First-principles data

According to DFT (r2SCAN), the (101) face of tetragonal gadolinium oxytelluride (Gd2O2Te) [I4/mmm] (film thickness 11.2 Å) has an electron affinity of 1.20 eV.